{"compound": "WS2", "space_group": "P63/mmc", "system": "-1% uniaxial strain along [11-20]", "method": "PBE+D3(BJ)", "lowest optical phonon frequency at Γ (imaginary shown as negative) [cm⁻¹]": 29.26}
{"compound": "fluorite-type cobalt disilicide", "space_group": "Fm-3m", "method": "GGA-PBE", "lowest optical phonon frequency at Γ (imaginary shown as negative) [cm⁻¹]": 324.6}
{"compound": "B6PSb5", "space_group": "P3m1", "method": "DFT-LDA", "lowest optical phonon frequency at Γ (imaginary shown as negative) [cm⁻¹]": 59.39}
{"compound": "lanthanum lutetium aluminum oxide (LaLuAl2O6)", "space_group": "I-42m", "method": "SevenNet-l3i5 (machine-learned potential)", "lowest optical phonon frequency at Γ (imaginary shown as negative) [cm⁻¹]": -153.5}
{"compound": "A-type gadolinia", "method": "GGA-PBEsol", "lowest optical phonon frequency at Γ (imaginary shown as negative) [cm⁻¹]": 103.0}
{"compound": "carbon", "system": "isolated sheet, in-plane uniaxial ε = -2%, ⊥ shortest lattice translation", "method": "GGA-PBEsol", "lowest optical phonon frequency at Γ (imaginary shown as negative) [cm⁻¹]": 872.5}
{"compound": "cesium lithium aluminum hydride (Cs2LiAlH6)", "space_group": "Fm-3m", "method": "SevenNet-l3i5 (machine-learned potential)", "lowest optical phonon frequency at Γ (imaginary shown as negative) [cm⁻¹]": -239.1}
{"compound": "wurtzite cadmium sulphide", "space_group": "P6_3mc", "system": "shear strain of +4.5% between the [11-20] and [0001] directions", "method": "PBE+D3(BJ)", "lowest optical phonon frequency at Γ (imaginary shown as negative) [cm⁻¹]": 37.44}